{"compound": "Ir2RhCo3", "space_group": "P3m1", "method": "DFT (r2SCAN)", "net spin moment [Bohr magnetons per atom]": 1.08}
{"compound": "GdSi", "space_group": "Pnma", "system": "(0 1 0) surface plane, 3.8 Å thin film", "method": "DFT (r2SCAN)", "net spin moment [Bohr magnetons per atom]": 3.53}